With PBEsol on HSE06 bands + SOC, we obtain for half-Heusler TiIrAs (#216) (-0.5% (001) biaxial strain) a direction-averaged hole drift mobility at 300 K of 166.6 cm2/V·s, a ⟨μ$_h$⟩ in the strained plane (300 K) of 168.7 cm2/V·s and a hole mobility μ$_h$ normal to the plane of strain at 300 K of 162.4 cm2/V·s. Calculations on InGaAl2P4 (P-42m) with PBEsol on HSE06 bands + SOC yield a direction-averaged hole drift mobility at 300 K of 136.0 cm2/V·s, a μ$_h$ (⊥ c, 300 K) of 142.0 cm2/V·s and a μ$_h$ along c at 300 K of 124.2 cm2/V·s.